DFT results

With DFT (r2SCAN), we obtain for NaLaGe2Se4 in Cm, no. 8 a net spin moment of 0.0 μB/atom.
With HSE06+D3, we obtain for YIn2AsSe3 in P3m1, no. 156 a net spin moment of 0.0 μB/atom.
With DFT (r2SCAN), we obtain for Ca3NiPt2Cd3 in P-62m a net spin moment of 0.0 μB/atom.
With r²SCAN+rVV10, we obtain for NaAl2Si2 in P-3m1, no. 164 a net spin moment of 0.0 μB/atom.
With r²SCAN+rVV10, we obtain for CaI2 in C2/m, no. 12 a net spin moment of 0.0 μB/atom.
With r²SCAN+rVV10, we obtain for Li3AuS2 in R-3c, no. 167 a net spin moment of 0.0 μB/atom.
Calculations on Hg2SnBr6 in C2/m, no. 12 with r²SCAN+rVV10 yield a net spin moment of 0.0 μB/atom.
With DFT (PBE), we obtain for Ca5TlGe2 in I4/mcm, no. 140 a net spin moment of 0.0 μB/atom.
Calculations on ordered InAs0.5P0.5 in P3m1, no. 156 with HSE06+D3 yield a net spin moment of 0.0 μB/atom.
With DFT (r2SCAN), we obtain for Y4Pd2CuAu in I4/mmm, no. 139 a net spin moment of 0.0 μB/atom.
Calculations on TlZnCrO4(OH) in Pnma, no. 62 with r²SCAN+rVV10 yield a net spin moment of 0.0 μB/atom.
Calculations on ZrBr2Cl2 in Cmmm with HSE06+D3 yield a net spin moment of 0.0 μB/atom.
Calculations on PdTe in P63/mmc, no. 194 with DFT (PBEsol) yield a net spin moment of 0.0 μB/atom.
Calculations on Pd2AlI2 in R-3m, no. 166 with rev-vdW-DF2 yield a net spin moment of 0.0 μB/atom.
With DFT (r2SCAN), we obtain for Ba3YSb2O9 in P-3m1 a net spin moment of 0.0 μB/atom.
Calculations on AlTeI in Pnnm, no. 58 with r²SCAN+rVV10 yield a net spin moment of 0.0 μB/atom.
Calculations on Na2MgGeS4 in I-4, no. 82 with rev-vdW-DF2 yield a net spin moment of 0.0 μB/atom.
Calculations on LuScS2 in R-3m, no. 166 with DFT (r2SCAN) yield a net spin moment of 0.0 μB/atom.
Calculations on LiCaMgSiN3 in C2/m, no. 12 with DFT (r2SCAN) yield a net spin moment of 0.0 μB/atom.
With r²SCAN+rVV10, we obtain for Rb4CdSb2 in R-3m, no. 166 a net spin moment of 0.0 μB/atom.
Calculations on Pb2ZnI6 in Pm, no. 6 with r²SCAN+rVV10 yield a net spin moment of 0.0 μB/atom.
With DFT (r2SCAN), we obtain for KSrBiO3 in P-3, no. 147 a net spin moment of 0.0 μB/atom.
Calculations on Li2PdSi in F-43m, no. 216 with DFT (r2SCAN) yield a net spin moment of 0.0 μB/atom.
Calculations on Si6ICl2 in C2/m, no. 12 with r²SCAN+rVV10 yield a net spin moment of 0.0 μB/atom.